Calculated properties

1. monoclinic hafnium oxide in No. 14, N_O, 3-coordinate O site, mean O–Hf bond length 2.08 Å, spin-only moments 1 μB (charge +2) and 0 μB (charge +1), charge +1 in a higher-lying local minimum: HISS (remark: it has rearranged away from the named sites; one charge is never the lowest (negative U); the host also self-traps holes; such barriers missed their lab check, and real ones can be far lower) classical barrier for hole capture at charge state +1 (configuration-coordinate diagram) 0.12 eV, ΔEb for h⁺ capture (Marcus), initial charge state +1 0.21 eV